Experimentally, bulk AlN (wurtzite, P63mc) has a band gap of 6.2 eV (300 K, direct). At the HSE06@PBE level, the (001) surface of AlN (Fm-3m) (6.1 Å film) shows a calculated electronic band gap of 4.4 eV. According to RPBE, a neutral Ca vacancy in calcium cyanamide (R-3m) (calculated in a cell of 32 atoms) (remark: doubtful: the moment doesn't fit the electron count, so bands are partly filled on this k-mesh) has a calculated largest energy gap near the Fermi level of 3.772 eV and a calculated gap between the highest occupied and lowest unoccupied levels of 0.000 eV. According to r2SCAN+D3(BJ)-ATM, MgAu2Al (P6_3/mmc) has a near-Fermi-level density of states (DOS, window half-width ≈ 0.2 eV) of 0.204 states/eV per atom. According to PBEsol, a neutral O vacancy in rutile germania (P4_2/mnm) (calculated in a cell of 24 atoms) has an average outward displacement of the defect's nearest neighbors of -0.053 Å and a maximum displacement of a host atom from its unrelaxed position of 0.112 Å. At the PBEsol level, a Fe4Co(110) slab (I4/m) (thickness t = 4.4 Å) shows an electron work function of 4.2 eV. At the PBE level, ordered Mg0.2Zn0.8O (R3m) shows a heat of formation of -1.7 eV/atom. At the r2SCAN+rVV10 level, a Br-for-S substitution (site 1 of 4) in Mo3ReS8 (Pmm2) (12.5% Br-doped) shows a near-Fermi-level density of states (DOS, window half-width ≈ 0.4 eV) of 0.445 states/eV per atom. According to PBEsol, Ba2LaNbO6 (C2/m) has a calculated direct gap E_g,dir of 3.064 eV. According to PBE, an In-for-Pb substitution in altaite (lead(II) telluride) (site fraction 1/16) (remark: doubtful) has a net spin magnetic moment per cell of 0.318 Bohr magnetons and a maximum local spin moment of 0.057 Bohr magnetons. At the vdW-DF-C09 level, a Co2AgCu4(100) slab (C2/m) (thickness t = 5.3 Å) shows a near-Fermi-level density of states (DOS, window half-width ≈ 0.2 eV) of 0.752 states/eV per atom, a near-E_F spin polarization of -53.54 % and a maximum local spin moment of 1.758 Bohr magnetons. At the PBEsol level, a (001) slab of TiAu2 (~13 Å thick, outermost Au replaced by Ag) shows an electron work function of 4.6 eV. According to PBE+D3(BJ), a neutral K vacancy in perovskite KMgF3 (Pm-3m) (35-atom cell) has a net spin magnetic moment per cell of 1 Bohr magnetons and a maximum local spin moment of 0.062 Bohr magnetons. At the PBE level, a MgIn2N2(11-20) slab (R-3m) (thickness t = 5.0 Å) shows an average distance from each atom to its closest neighbor of 2.121 Å, a slab thickness between the outermost nuclei of 3.586 Å and a minimum interatomic distance of 2.069 Å. At the PET-OMAD-S (machine-learned potential) level, a TaWMo2(110) slab (Fm-3m) (thickness t = 4.5 Å) shows an E_surf of 3.0 J/m2. According to HSE06, an ordered Ga0.4Al0.6Sb(100) slab (Imm2) (thickness t = 8.7 Å) has a CBM depth below vacuum of 3.8 eV. At the HSE06@PBE level, an ordered Cd0.5Zn0.5Te(11-20) slab (P3m1) (thickness t = 6.8 Å) shows an ionization energy of 5.9 eV. According to revPBE, a C-for-B substitution in diiron boride (I4/mcm) (25% C-doped) has a near-Fermi-level density of states (DOS, window half-width ≈ 0.4 eV) of 0.802 states/eV per atom, a near-E_F spin polarization of -15.59 %, a net spin magnetic moment per cell of 14.18 Bohr magnetons and a maximum local spin moment of 1.923 Bohr magnetons. At the MEAM (force field) level, MnFeCo (P3m1) shows a frequency of the lowest Γ-point optical mode (negative values denote imaginary frequencies) of 93.46 1/cm. At the optB86b-vdW level, a neutral C vacancy in SnGe4C (P3m1) (24-atom cell) shows a near-Fermi-level density of states (DOS, window half-width ≈ 0.4 eV) of 0.316 states/eV per atom. At the SevenNet-0 (machine-learned potential) level, the (110) surface of In2TeS (Pmn21) (7.8 Å film) shows an E_surf of 0.1 J/m2. According to WC, the (110) surface of In2NP (Pmc21) (13.3 Å film) (remark: doubtful: it includes the strain energy of another functional's geometry) has an E_surf of 0.7 J/m2. At the r2SCAN+rVV10 level, a 2D sheet of β-magnesium dichloride (P-3m1) (layer count 2) shows an ionization energy of 8.6 eV. According to PW91, the (10-10) surface of SiAl2 (P-3m1) (22.2 Å film) has an E_surf of 0.8 J/m2. At the PBE level, a CaCu2Si2(100) slab (I4/mmm) (thickness t = 4.1 Å) shows an average distance from each atom to its closest neighbor of 2.460 Å, a slab thickness between the outermost nuclei of 2.283 Å and a minimum interatomic distance of 2.357 Å.